Simulation summary

We ran DFT (PBEsol) on the band of the bend of OH bonded to Si (the higher in wavenumber of 2 such; one mode per cell) at the reacting site after the step O-HfI3* + NH3 → O-HfI2(NH2)* + HI (earlier: HfI4 binds at O-H and loses I as HI) on alpha-cristobalite SiO₂ (101) surface carrying 4.9 × 10¹⁴ single silanols/cm² (cell area 1.6 nm²) (remark: such values missed their lab check in r2SCAN+rVV10; another conformer than in r2SCAN+rVV10; the product may have lower forms) and found that its harm. freq. is 1176 1/cm.
We ran HSE06 on r²SCAN geometries on an In atom (bonded to 6 O; 3.81 Å from the defect) at an O vacancy with one H 4.0 Å away (charge -1; as H on metal; the missing O was bonded to 2 In and 2 Zn; the metals nearest to the vacant site are Ga at 1.6 Å, In at 1.6 Å, Zn at 2.1 Å, Ga at 3.2 Å and Zn at 3.4 Å) in a-InGaZnO (In:Ga:Zn = 3:1:1) (remark: such values missed their lab check, which had only other elements; a learned potential made the glass; it may ionize in a larger cell; metals trap two of the electrons, and in HSE06 such forms are almost never as stable as charge +1) and found that its C_Q (e²qQ/h) of ¹¹⁵In is 171 MHz.
We ran hybrid DFT (HSE06) on a S_O-Cu_Zn pair in ZnO (charge 0, spin 1/2, about Cs symmetry, nucleus: O with 1 Cu at 1.91 Å and 3 Zn at 1.96 to 1.98 Å, 1.91 Å from the atom with the most spin, mean of 2 alike) and found that its ¹⁷O A_iso is -22.2 MHz, its ¹⁷O dipolar hyperfine coupling T (A∥ = a_iso + 2T) is -12.2 MHz, its e²qQ/h for ¹⁷O is 0.72 MHz, its ηQ is 0.61, its local spin population from Voronoi analysis is 0.066 electrons and its site-projected net spin of s character (PAW sphere) is 0.003 electrons.
We ran r²SCAN+rVV10 on a short-circuited TiN(111)/AlN(0001)/TiN(111) capacitor with a wurtzite film and Ti-terminated electrodes (8 cation planes thick, rock-salt TiN strained to fit the film, abrupt single-domain model, with 1/3 N added for each outermost cation at its top interface, polarized away from the top interface, at the interface that the polarization points toward) (remark: not checked against measurements; the film reconstructed here) and found that its surface density of contacts between the film's Al and the electrode's Ti is 36.0 per nm², its minimum Al(film)–Ti(electrode) interatomic distance d_min is 2.89 Å and its mean contact distance between the film's aluminum and the electrode's titanium atoms is 2.89 Å.
When an isolated Bi adatom on Rh(100) is calculated with transition-state theory on RPBE with r²SCAN+rVV10's prefactor (remark: the same calculation in r2SCAN+rVV10 missed its lab check on barriers), the surface-diffusion hop rate per path, lowest-barrier direction, 25 °C is 0.084 s⁻¹, the surface-diffusion hop rate per path, lowest-barrier direction, 100 °C is 40 s⁻¹, the surface-diffusion hop rate per path, lowest-barrier direction, 250 °C is 46000 s⁻¹ and the surface-diffusion hop rate per path, lowest-barrier direction, 400 °C is 2.3e+06 s⁻¹.
When a single Cl adatom on Pd(111) is calculated with r²SCAN+rVV10 (remark: this method missed its lab check on barriers; the slab's magnetism may be an artefact), the hopping barrier along the easiest diffusion direction is 0.182 eV.
When the gas-phase ligand exchange Pt(CH3)3Cp + Al(CH3)3 → Pt(CH3)4 + Al(CH3)2Cp is calculated with PBE0-D3(BJ)//ωB97X-D3(BJ) (remark: not checked against measurements; the saddle lies below the separated products), the enthalpy of activation at 298 K (singlet pathway, from separated reactants) is 43.5 kJ/mol.
When InAs (space group #216) ((100) equi-biaxial tensile straining with free Poisson relaxation perpendicular to the plane) is calculated with DFT (r2SCAN), the bond distance r_In–As (bond with the largest elongation, ε_biaxial = 21%) is 2.823 Å and the bond distance r_In–As (bond with the largest elongation, ε_biaxial = 22%) is 2.759 Å.
When Pt_Al in ordered Ga₀.₅Al₀.₅Sb (space group #115) (atomically ordered alloy) is calculated with r²SCAN+rVV10 with HSE06 band edges (remark: spin-orbit coupling matters here, and is left out; less sure for a partly filled d or f shell; a charge may not be stable), the double acceptor level (−1/−2) above Ev is 1.02 eV and the double acceptor level (−1/−2) below Ec is 0.08 eV.
When an O atom (bonded to 2 In and 1 Zn; to 3 In and 1 Zn without the defect; 2.63 Å from the defect) at an O vacancy with one H 4.0 Å away (charge -1; as H on metal; the missing O was bonded to 2 In and 2 Zn; the metals nearest to the vacant site are In at 1.3 Å, In at 1.7 Å, In at 2.8 Å, Zn at 3.8 Å and Ga at 3.8 Å) in a-InGaZnO (In:Ga:Zn = 3:1:2) is calculated with HSE06 on r²SCAN geometries (remark: such values missed their lab check; a learned potential made the glass; metals trap two of the electrons, and in HSE06 such forms are almost never as stable as charge +1), the C_Q(¹⁷O) is 5.48 MHz.
We ran HSE06 on r²SCAN+rVV10 geometries on wurtzite Al₀.₇₅Sc₀.₂₅N co-doped with Zn (4.17% of cation sites) and Si (4.17% of cation sites) (unstressed, one Al₃₂Sc₁₂Si₂Zn₂N₄₈ SQS, uniform polarity inversion across the flat-layer hexagonal state) (remark: not checked against measurements) and found that its transition-state energy for polarization switching, relative to the initial polar state is 131.5 meV per formula unit.
When gaseous AlMe(vinyl) (name: methyl(vinyl)aluminium) is calculated with binary-encounter-Bethe (BEB) theory on G0W0 levels//ωB97X-D3(BJ) (remark: not checked against measurements), the electron-impact ionization rate constant (Maxwellian EEDF, Te = 2 eV) is 7.6e-16 m³/s, the electron-impact ionization rate constant (Maxwellian EEDF, Te = 3 eV) is 4.5e-15 m³/s, the electron-impact ionization rate constant (Maxwellian EEDF, Te = 5 eV) is 2.3e-14 m³/s and the electron-impact ionization rate constant (Maxwellian EEDF, Te = 10 eV) is 1e-13 m³/s.
When an In atom (with a share of the trapped electrons; neighbours O at 2.12, 2.14, 2.17 and 2.19 Å; nearest metal In at 3.05 Å; 2.12 Å from the defect) at an O vacancy (charge 0; the missing O was bonded to 2 In and 1 Zn; nearest metals In at 1.2 Å, In at 2.1 Å, Zn at 2.2 Å, Zn at 3.1 Å and In at 3.4 Å) in amorphous indium zinc oxide with an atomic In:Zn ratio of 5:1 is calculated with HSE06 on r²SCAN geometries (remark: such values missed their lab check, which had only other elements; a learned potential made the glass), the C_Q (e²qQ/h) of ¹¹⁵In is -193 MHz and the asymmetry parameter η of the electric field gradient tensor is 0.55.
We ran hybrid DFT (HSE06) on a Ga vacancy near the interface of SiO2 on the polar faces of GaN (6.0 Å into the GaN from interface 1, the Ga face, (0001), of GaN against SiO2, at a site bonded to 4 N) (remark: one site in one model; the defect moves or rebonds away from this site; not converged with the cell's size; an unsure charge correction; this method missed its lab check) and found that its +4/+3 CTL relative to the GaN VBM is 0.29 eV, its conduction band minimum of GaN minus the (+4/+3) charge transition level is 2.92 eV, its trap energy ET − EV for the +4/+3 transition, with respect to the a-SiO₂ valence band is 1.31 eV, its (+4/+3) charge transition level below the CBM of amorphous SiO₂ is 6.16 eV, its +3/0 CTL relative to the GaN VBM is 1.11 eV and its conduction band minimum of GaN minus the (+3/0) charge transition level is 2.10 eV.
We ran r²SCAN on r²SCAN+rVV10 geometries on a Ti atom (bonded to 4 Cl, and to 2 F of the surface) of intact adsorbed TiCl4 on AlN(0001) with 75% F coverage relative to the top-layer Al sites (coverage = 1.00/nm2) (remark: the slab has an unscreened polarization field; a bond of the surface opens; less sure, as electrons probably drifted into a level that the hole pulls down) and found that its Bader atomic charge q(Ti) in the core-hole final state, hole charge counted is 1.86 e and its Bader electron gain ΔN of the adsorbate in response to core ionization (overestimates the transferred charge) is 0.32.
When polar orthorhombic Hf₀.₅Zr₀.₅O₂ with Sn substituting for 6.25% of the cations (epitaxially strained to the (111) plane of the polar phase at 0% biaxial strain, in its own lowest-energy orientation, single Hf₁₅Zr₁₅Sn₂O₆₄ SQS) is calculated with DFT-LDA (remark: not checked against measurements), the pseudocubic short-axis length is 4.994 Å, the intermediate pseudocubic lattice parameter is 5.014 Å and the pseudocubic long-axis length is 5.202 Å.
When interstitial Ru in 4H-SiC (space group P63mc) (4H polytype, charge +1, spin 1/2, about Cs symmetry, nucleus: Ru with 6 Si at 2.14 to 2.63 Å and 6 C at 2.19 to 2.35 Å, part of the defect and with the most spin) is calculated with r²SCAN on HSE06 geometries (remark: transition-metal guests' couplings missed their lab check; the orbital term is left out, and may be large), the ¹⁰¹Ru isotropic hyperfine constant is 69.3 MHz and the axial component b of the ¹⁰¹Ru hyperfine tensor (A∥ = A_iso + 2b) is -22.5 MHz.
When Rh on Al's site in luzonite Ga3AlAs4 (space group P-43m) (an ordered alloy) is calculated with G0W0@r²SCAN + r²SCAN relaxation energies (remark: less sure for a partly filled d or f shell; a charge may not be stable; a lower state may be missing; not converged with the cell's size; not checked against measurements), the double donor level (+2/+1) above Ev is 0.22 eV.
When an O_N-Mn_Ga pair in GaN (ground-state configuration in each charge state) is calculated with hybrid DFT (HSE06) (remark: not checked against measurements), the change in charged-state formation energy at EF = VBM, q = +1, hydrostatic ΔV/V = -1.5% is 34 meV, the change in charged-state formation energy at EF = VBM, q = +1, hydrostatic ΔV/V = +1.5% is -35 meV, the strain-induced shift in formation energy under -2% in-plane biaxial strain on (001), q = +1, EF = E_VBM is 254 meV, the strain-induced shift in formation energy under +2% in-plane biaxial strain on (001), q = +1, EF = E_VBM is -140 meV, the ΔE_form (-1% strain, uniaxial stress ∥ [100], q = +1, EF at VBM, most stable orientation) is 74 meV and the ΔE_form (+1% strain, uniaxial stress ∥ [100], q = +1, EF at VBM, most stable orientation) is -23 meV.
We ran HSE06 ΔSCF on r²SCAN geometries on a Zn atom (neighbours O at 1.94, 1.96 and 2.00 Å; H at 1.62 Å; nearest metal Zn at 3.11 Å; 1.62 Å from the defect) at interstitial H (charge -1; as H on metal; nearest metals Zn at 1.6 Å, Zn at 1.9 Å, In at 2.2 Å, Zn at 3.0 Å and Zn at 3.1 Å) in amorphous indium zinc oxide with an atomic In:Zn ratio of 1:3 (remark: not checked against measurements; a learned potential made the glass; usually not the lowest form at this charge; without the cell's charged background, about 0.2 eV higher per unit of positive charge) and found that its Zn 2p binding energy relative to the average for zinc in the defect-free film is -0.01 eV.
We ran r²SCAN+rVV10 on a supported In cluster (6 atoms) on clean TiO₂(110) in the rutile structure (energetically preferred 3D or upright adsorption geometry) (remark: depends on the slab's thickness) and found that its smallest In-In separation within the cluster is 2.95 Å, its minimum distance to surface O atoms is 2.20 Å, its net Bader charge of the cluster is 2.69 e, its sum of the Hirshfeld spin moments of the cluster atoms is 0.8 μB and its E_adh, frozen free-cluster reference (positive = bound) is 5.58 eV.
We ran DFT-LDA on perovskite SrZrO3 with 1 La for Sr and 1 Li for Sr in 8 formula units (lowest arrangement found, stress-free, space group Pm, pseudocubic axes a ≤ b ≤ c) (remark: not checked against measurements) and found that its unit-cell dimension a is 4.034 Å, its lattice parameter b is 4.042 Å, its cell length c is 4.047 Å, its volume per f.u. is 65.98 Å^3, its mean metal–anion–metal bridging angle between octahedra is 152.1 ° and its maximum deviation of the cell angles from 90° is 1.0 °.
We ran DD-r²SCAN on a v_As-Zn_Ga pair in GaAs (net magnetization 0 μB (q = 0), 1 μB (q = -1), metastable geometry for q = 0) (remark: one charge is never the lowest (negative U); other motions may carry the capture; such barriers missed their lab check, and real ones can be far lower) and found that its activation barrier for capture of a hole at charge -1, Marcus model is 0.20 eV.
When Fe_Zr in monoclinic ZrO₂ (space group #14) (q = -1, S = 5/2, n_def = 1×10²⁰ cm⁻³, without phonon–carrier scattering, orientational average) is calculated with PBEsol (partly with r²SCAN force constants) + T-matrix and Boltzmann transport (remark: the same calculation in r2SCAN missed its lab check on dopants that give free carriers; leaves out scattering by the defect's spin or reorientation; the host's anharmonic force constants fit less well than usual), the κL (300 K, defect mass perturbation only) is 10.6 W/(m K).